Formula, Symmetry, Functional, Bulk modulus K [GPa]
BiGeTe3, "P-31m, no. 162", r2SCAN+rVV10, 24